Computed values

Compound & Symmetry & System & Functional & Remark & Result \\
\hline
4H-CSi & - & N$_\text{C}$ defect (site 2 of 2), 1 of 16 replaced & GGA-PBE & doubtful & net spin moment of the cell 0.172 μB; largest spin moment on one atom 0.010 μB \\
trigonal AlGa$_{3}$In$_{2}$N$_{6}$ & P3m1, trigonal & Cd$_\text{Ga}$ defect (site 2 of 3), 16.7% Cd doping & DFT-LDA & doubtful & net spin moment of the cell 0.000 μB; largest spin moment on one atom 0.000 μB \\
rhombohedral Ge$_{3}$N$_{8}$Zr$_{3}$ & R3, rhombohedral & V$_\text{N}$[0] defect (next to 3 Ge), 28-atom supercell & DFT-LDA & doubtful: the moment doesn't fit the electron count, so bands are partly filled on this k-mesh & net spin moment of the cell 0.760 μB; largest spin moment on one atom 0.126 μB \\
Sr2GaSbO6 & P4/mbm & neutral Sr vacancy, 40-atom cell & r²SCAN & doubtful & net spin moment of the cell 1.981 μB \\
CdCr2Se4 & I41/amd & Fe substituting for Cd, 1 in 4 & r²SCAN & - & net spin moment of the cell 28 μB; largest spin moment on one atom 3.385 μB \\
monoclinic Li$_{2}$MnO$_{3}$ & - & Cd$_\text{Li}$ defect (site 2 of 3), 1 of 12 replaced & DFT-LDA & doubtful & net spin moment of the cell 0.002 μB; largest spin moment on one atom 2.217 μB \\
orthorhombic O$_{3}$PbTi & Cmm2, orthorhombic & Cl$_\text{O}$ defect (2-fold site), -2.4% biaxial strain in the (110) plane, 1/24 doping & GGA-PBE & doubtful & net spin moment of the cell 0.100 μB; largest spin moment on one atom 0.011 μB \\
GeBi2Te4 & - & neutral Te-on-Bi antisite in a sheet, under +1% of biaxial strain in its plane, 28-atom cell & r²SCAN & doubtful & net spin moment of the cell 0.939 μB; largest spin moment on one atom 0.282 μB \\